Ho3Rh9Sn3Si2 (No. 189) by r2SCAN -> electrons per atom (filled shells, Sn 5p) 2.6, band centre from the Fermi level (filled shells, Sn 5p) -3.89 eV, electrons per atom (filled shells, Si 3p) 2.7, band centre from the Fermi level (filled shells, Si 3p) -4.59 eV